First-principles data

* Cs₂CdSnF₆ [P4/mmm, no. 123]: r²SCAN shifted to the HSE06 gap refractive index n (λ → ∞) 1.73, ε_inf 2.98, index of refraction n for 589 nm light 1.78, long-wavelength Δn 0.014, refractive-index anisotropy at 589 nm 0.025, direct-transition absorption onset at α = 1 × 10⁴ cm⁻¹ 3.30 eV